First-principles data

amorphous ternary oxide containing gallium and zinc in a mole ratio of 1 to 2, Zn atom (bonded to 3 O and 1 H; to 4 O without the defect; 2.12 Å from the defect) at an O vacancy holding one H (charge +1; as H on metal; the missing O was bonded to 1 Ga and 3 Zn; nearest metals Ga at 1.7 Å, Zn at 2.2 Å, Zn at 2.3 Å, Zn at 2.6 Å and Zn at 3.4 Å)
functional: r²SCAN
remark: such values missed their lab check; a learned potential made the glass
⁶⁷Zn quadrupolar coupling constant C_Q: 42.6 MHz
quadrupolar asymmetry parameter η_Q: 0.26